First-principles data

* SiO₂ (amorphous, surface OH: 4.1 nm⁻²), band of the antisymmetric N-C stretch of CH3 bonded to N (the higher in wavenumber of 2 such; one mode per cell) at the reacting site after the step O-H* + SiMe2(NMe2)2 → O-SiMe(NMe2)2* + CH4, 1.5 nm² cell: rev-vdW-DF2 (remark: such values missed their lab check in r2SCAN+rVV10; one small patch, and a learned potential made the glass; the product may have lower forms) harmonic wavenumber 1173 cm^-1